Calculated properties

compound, symmetry, system, functional, remark, result
"(-111) surface of monoclinic ZrO2, hydroxylated with 4.5 bridging OH per nm²", -, "reaction O-H* + MgCp2 → O-Mg(C5H5)* + CpH (first ligand exchange), 1.33 nm² cell", r2SCAN+rVV10, -, "TS bond length of the new H-C bond 1.31 angstrom; TS bond length of the new Mg-O bond 2.00 angstrom; TS bond length of the scissile O-H bond 1.36 angstrom; Mg-C distance at the transition state (a bond that the reaction breaks, shortest of 5) 2.69 Å; Mg-C distance at the transition state (a bond that the reaction breaks, longest of 5) 3.81 Å; saddle-point imaginary-mode frequency (lower bound) 942 cm^-1"
diffusion of the pair of substitutional C and a vacancy on N sites along the Σ13 (510)[001] symmetric tilt grain boundary in rock-salt TiN, -, -, DFT-r2SCAN, not checked against measurements, "migration energy along [001] 2.59 eV; migration energy along [1-50] 3.90 eV; migration barrier along the easiest direction, referenced to bulk -1.96 eV; migration barrier in the easiest direction minus the bulk's, plus the segregation energy -2.16 eV"
gaseous HfCpCl3, -, 10 Pa in 100 Pa of N2, unimolecular rate theory on CCSD(T)//PBE0-D3(BJ), the same calculation in ωB97M-V missed its lab check on main-group rates, "upper-limit log10 k_tot (k_tot in s⁻¹), single-step unimolecular dissociation, all channels, 100 °C -41.9; upper-limit log10 k_tot (k_tot in s⁻¹), single-step unimolecular dissociation, all channels, 200 °C -29.0; upper-limit log10 k_tot (k_tot in s⁻¹), single-step unimolecular dissociation, all channels, 300 °C -20.6; upper-limit log10 k_tot (k_tot in s⁻¹), single-step unimolecular dissociation, all channels, 400 °C -14.7"
monoclinic HfO2, -, "Ni interstitial, net spin 1 μB at charge -1 and 0 μB at charge -2", HISS, one charge is never the lowest (negative U), ΔQ (-1/-2) 6.98 amu^½ Å; maximum atomic displacement between charge states -1 and -2 0.78 angstrom
gaseous Mn(MeCp)(CO), -, name: carbonyl(methylcyclopentadienyl)manganese, G0W0@ωB97X-D3(BJ)//ωB97X-D3(BJ), not checked against measurements, "BE of occupied level 13 (levels counted from the highest, degeneracies grouped) 13.6 eV; BE of occupied level 14 (levels counted from the highest, degeneracies grouped) 13.7 eV; BE of occupied level 15 (levels counted from the highest, degeneracies grouped) 14.5 eV; BE of occupied level 16 (levels counted from the highest, degeneracies grouped) 14.5 eV; BE of occupied level 17 (levels counted from the highest, degeneracies grouped) 14.5 eV; BE of occupied level 18 (levels counted from the highest, degeneracies grouped) 14.6 eV"
zinc-blende AlAs, F-43m, "vacancy of Al, net spin 1 μB at charge -2 and 0 μB at charge -3", DD-r2SCAN, -, (3-/2-) level relative to the valence band maximum 1.50 eV; (3-/2-) level's depth below the conduction band minimum 0.85 eV
α-cristobalite SiO2(101) with a single-silanol surface concentration of 4.9 × 10¹⁴ cm⁻², -, "reaction O-SiH2(SiH3)* + NH3 → O-SiH2(NH2)* + SiH4 (co-reactant's ligand exchange; following O-H* + Si3H8 → O-SiH2(SiH3)* + SiH4; the grafted Si is bonded to one O of the surface), 1.63 nm² cell", r2SCAN+rVV10, this method missed its lab check on barriers; a higher saddle may lie on the way, "barrier height ΔE‡ referenced to the adsorbed reactant state 1.64 eV; energy of the activated complex with the isolated reactants taken as zero 0.85 eV; activation barrier for the reverse reaction, starting from the adsorbed products 1.71 eV"
the reaction CH3CH2I* → CH2CH2I* + H* on Ru(0001) precovered with 2.9 CH2CHCH2 per nm², -, 1.02 nm² cell, r2SCAN+rVV10//rev-vdW-DF2, the same calculation in rev-vdW-DF2 missed its lab check on clean surfaces' barriers, Ea from the adsorbed reactant 0.90 eV
Ta2C, P-3m1, "substitutional Pt on the C site, rich limits set by the pure elements or spontaneous vacancies, ignoring other compounds", DFT-r2SCAN, not checked against measurements, dissolution energy of Pt from bulk Pt (Ta-rich) 4.42 eV; dissolution energy of Pt from bulk Pt (C-rich) 6.61 eV
Ta on the Si sublattice at the (113) twin in C54 TiSi2, -, "1.4 solute atoms per nm², with a the shortest axis and c the longest", DFT-r2SCAN, -, nearest-neighbor Ta-Si distance (shortest) 2.65 angstrom; nearest-neighbor Ta-Ti distance (shortest) 2.79 angstrom; net atomic charge of the Ta solute from Bader analysis 0.68 e; additional expansion perpendicular to the boundary plane vs. the clean boundary 0.07 angstrom
Ga(CH3)3···PH3 precursor complex on the gas-phase protolysis pathway to Ga(CH3)2(PH2) + CH4, -, singlet, ωB97X-D3(BJ), -, distance between the H and C atoms that become bonded in the reaction 3.92 angstrom; H-C MBO (bond formed on reaction) 0.00
silicon nitride wet-etch step in which two HF molecules cleave the Si-N bond of the model cluster Si(OH)F2-NHSiH3 in water, -, "3 further explicit waters, etchant at 1 mol/L, its parts already together, associative path", DLPNO-CCSD(T)/CBS//B3LYP-D4 plus ωB97M-V/SMD solvation, this method missed its lab check; the change with temperature is unreliable; ωB97M-V's Si-N barriers are far below those from measured etch rates, log10 of the reaction rate per bond in 1/s from the Eyring equation at 80 °C with the preassociated etchant complex at 1 M 3.9
V_O + 2H defect close to the interface of Al2O3 on In0.5Ga0.5As(001) with cation termination, -, "0.1 Å into the In0.5Ga0.5As from interface 1, the upper cation-terminated (001) face of In0.5Ga0.5As against Al2O3", DFT-r2SCAN, one site in one model; this method missed its lab check, "equilibrium O-H bond length, charge state +2 0.971 angstrom; harmonic O-H bond-stretching frequency, q = +2 3622 cm^-1; anharmonically corrected O-H stretching frequency, q = +2 3417 cm^-1; harmonic O-D bond-stretching wavenumber, charge state q = +2 2637 cm^-1; anharmonic O-D stretching frequency, charge state +2 2528 cm^-1"
β-Si3N4(0001) with 6.0 NH2 and 6.0 NH per nm², -, "band of the antisymmetric Si-N stretch of NH bonded to two Si (2 modes per cell) at the reacting site after the step N-H* + HfI4 → N-HfI3* + HI, 1.5 nm² cell", r2SCAN+rVV10, not checked against measurements; the product may have lower forms, surface-normal component of the infrared intensity per cell 21 km/mol
gas-phase formation of Pt(CH2CHCH2)(CH3) and Ga(CH2CHCH2)(CH3)2 from Pt(CH2CHCH2)2 and Ga(CH3)3 via ligand exchange, -, -, PW6B95-D3(BJ)//ωB97X-D3(BJ), not checked against measurements; a lower saddle may exist, 298 K activation enthalpy for the singlet channel measured from the separated-reactant asymptote 43.6 kJ mol⁻¹
HfZrO4, Pc, "Sr on Hf's site next to Sr on Hf's site, an ordered alloy, in its lowest form at each charge", DFT-HSE06, not checked against measurements, "trace of the relaxation volume tensor for q = -2, EF at the VBM 27.5 Å^3; relaxation volume in charge state -2 with the Fermi level at the conduction band minimum 24.0 Å^3; change in formation energy per unit tensile biaxial strain in the (001) plane for charge state -2 with the Fermi level at the valence band maximum -455 meV/%; strain coefficient of the formation energy for uniaxial stress along [100], tension positive, charge state q = -2, EF = VBM -138 meV/%"
amorphous ternary oxide containing indium and gallium in a mole ratio of 1 to 2, -, "O atom (bonded to 1 In and 3 Ga; to 1 In and 2 Ga without the defect; 2.40 Å from the defect) at an O vacancy with one H 2.7 Å away (charge -1; as H on metal; the missing O was bonded to 1 In and 2 Ga; the metals nearest to the vacant site are Ga at 0.8 Å, In at 2.3 Å, Ga at 2.8 Å, Ga at 3.2 Å and Ga at 3.5 Å)", HSE06 on r2SCAN geometries, "such values missed their lab check; a learned potential made the glass; metals trap two of the electrons, and in HSE06 such forms are almost never as stable as charge +1", C_Q(¹⁷O) 4.45 MHz
amorphous ternary oxide containing gallium and zinc in a mole ratio of 1 to 2, -, "Zn atom (with a share of the trapped electrons; neighbours O at 1.88 and 1.99 Å; nearest metal Zn at 2.40 Å; 1.77 Å from the defect) at an O vacancy holding one H (charge -1; as H on metal; the missing O was bonded to 1 Ga and 3 Zn; nearest metals Zn at 1.8 Å, Zn at 1.9 Å, Zn at 1.9 Å, Ga at 2.3 Å and Zn at 3.2 Å)", DFT-r2SCAN, "not checked against measurements; a learned potential made the glass; metals trap two of the electrons, and in HSE06 such forms are almost never as stable as charge +1; without the cell's charged background, about 0.2 eV higher per unit of positive charge; with the core hole its sign may differ", Zn 1s XPS binding energy shift (initial-state approximation) referenced to the mean of all Zn sites in the defect-free film 0.67 eV; initial-state zinc 1s core-electron binding energy minus that of the same atom without the defect 0.36 eV
the reaction 1/2 [Cu(Me-amd)]2(g) + 1/8 O2(g) → Cu(s) + 3/4 HMe-amd(g) + 1/4 CH3NC(CH3)NCO(g), -, "HMe-amd: N,N'-dimethylacetamidine, Me-amd: N,N'-dimethylacetamidinate", ωB97M-V with measured sublimation enthalpies, this method missed its lab check, "change in enthalpy on reaction, ΔH, at 298 K -0.80 eV"
otherwise clean Ge(111)-2×2 with adatoms, -, "reaction I* + H* → HI(g) (recombinative desorption) at an adatom and the nearest rest atom (Ge-I and Sn-H), 1.66 nm² cell", transition-state theory on r2SCAN+rVV10, this method missed its lab check on barriers; the products lie above the transition state; the saddle may be that of another motion, "log10 of the rate coefficient for crossing the barrier, in s⁻¹, at 300 °C 4.5; log10 of the rate coefficient for crossing the barrier, in s⁻¹, at 400 °C 5.8; log10 of the rate coefficient for crossing the barrier, in s⁻¹, at 500 °C 6.7"
"AB-type thermal ALD of Ir on the Ir(111) surface (A = Ir(hfac)(CO)2, B = H2)", -, "doses: 10 Pa for 2 s then 100 Pa for 10 s, with 5 s purges, hfac: hexafluoroacetylacetonate", a mean-field microkinetic model on RPBE//rev-vdW-DF2 (worse than guessing on published processes), "this model missed its lab check; the model has no sink for the precursor's carbon, so any that stays limits growth; no growth of Ir; that may be false, as this functional puts deposition too far uphill", "net GPC (Ir, 100 °C) 0.00 atoms/nm²; net GPC (Ir, 200 °C) 0.00 atoms/nm²; net GPC (Ir, 300 °C) 0.00 atoms/nm²; net GPC (Ir, 400 °C) 0.00 atoms/nm²"
gaseous MoO2(CH3CH(CH3)O)F, -, -, ωB97X-D3(BJ), -, net dipole moment 4.17 D
bond scission in Mo(C6H6)2* to give Mo(C6H6)* and C6H6* on Mo(321) with a pre-existing NH adlayer of density 10.8 nm⁻², -, 1.67 nm² cell, harmonic transition-state theory on r2SCAN+rVV10//rev-vdW-DF2, "the same calculation in rev-vdW-DF2 missed its lab check on clean surfaces' barriers; a lower path may have been missed; may be too fast, as any rise to the separated fragments isn't counted", "base-10 logarithm of the reaction probability per incident gas molecule at 300 °C, if not blocked by the layer -8.1"
the reaction Si3H8* → SiH3SiH2* + SiH3* on Co/Si-terminated CoSi(100) precovered with 0.6 iPr-dad per nm², -, "1.56 nm² cell, iPr-dad: 1,4-diisopropyl-1,4-diazabutadiene", optB88-vdW//rev-vdW-DF2, the same calculation in rev-vdW-DF2 missed its lab check on clean surfaces' barriers; an adsorbate has partly split; an adsorbed state may be short-lived; it may split as it lands, Ea from the adsorbed reactant 0.36 eV
interstitial-type H defect near the boundary of non-crystalline ZrO2 on non-crystalline Al2O3, -, "0.3 Å into the amorphous Al2O3 from interface 2, bonded to 1 O at charge +1, bonded to 2 Zr at charge -1, Fermi level at the VBM of amorphous ZrO2, against H2 molecules", HISS, "one site in one model; the H stays a proton, with its electrons on the stack's own atoms; not checked against measurements", E_form(q = 0) 1.78 eV
amorphous ternary oxide containing indium and zinc in a mole ratio of 5 to 1, -, nearest metal to an H on metal at interstitial H (charge -1), r2SCAN ΔSCF, not checked against measurements; a learned potential made the glass; some sites aren't minima in HSE06; some sites include a lasting rearrangement of the glass; most sites probably have a lower form, dispersion (1 s.d.) of indium 3d core-level shifts among the 25 such sites occupied by indium 0.28 eV
HCN(a) → CN(a) + H(a) on RuAl(110)-Al/Ru, -, -, RPBE//rev-vdW-DF2, -, Ea from the adsorbed reactant 0.90 eV; ETS − E(gas-phase reactant) -0.58 eV
one Re atom on free-standing monolayer 1H-WS2 with a vacancy of one W and three of its S neighbours (cut from the upper face), -, -, r2SCAN+rVV10, "not checked against measurements; the atom falls into the opening, which then holds it; leaving the opening costs more", "through-sheet diffusion barrier from above, starting at the landing site 0.00 eV; permeation barrier through the sheet from the lower side, relative to the adsorption site where the atom lands 0.00 eV"
clean Pt(111) surface, -, "one impact of a neutral 4 eV Xe atom, incident at 45° from the normal, on a line that passes 0.89 Å from Pt at the top and 1.11 Å from Pt at the top, slab at 0 K, depths below the host's highest atom, negative above it", r2SCAN molecular dynamics, "one trajectory, not a mean", instantaneous depth of the bombarding particle 1.3 fs into the trajectory -4.35 angstrom; instantaneous depth of the bombarding particle 27.2 fs into the trajectory -3.90 angstrom; instantaneous depth of the bombarding particle 53.6 fs into the trajectory -3.43 angstrom; instantaneous depth of the bombarding particle 80.1 fs into the trajectory -2.97 angstrom; instantaneous depth of the bombarding particle 107.2 fs into the trajectory -2.52 angstrom; instantaneous depth of the bombarding particle 136.4 fs into the trajectory -2.13 angstrom
Mo2C, Pbcn, "F interstitial, another low site, F next to 6 Mo and 5 C, 1.87 Å from the nearest ideal Mo site", r2SCAN+rVV10 on rescaled r2SCAN geometries, not checked against measurements, ZPE-uncorrected site energy measured from the r2SCAN-preferred fluorine site (coordination of 3 Mo and 1 C) 0.08 eV
amorphous oxide with a metal composition of In:Ga:Zn = 1:4:1, -, "O atom (neighbours Ga at 1.84 Å (which has 4 O), Ga at 1.88 Å (4 O), In at 2.15 Å (6 O)), defect-free, quenched sample 8", LAK ΔSCF on r2SCAN geometries, not checked against measurements; a learned potential made the glass, O 1s XPS binding energy shift vs. the mean over O atoms in the defect-free film -0.14 eV
Ge(111) surface with each topmost Ge atom bonded to one H atom, -, "etch step (*Ge)GeH2F → *GeH + GeHF(g) (GeHF leaving), 1.25 nm² cell", RPBE//r2SCAN+rVV10, r2SCAN+rVV10 missed its lab check on desorption, net energy change of the reaction ending in isolated products 1.11 eV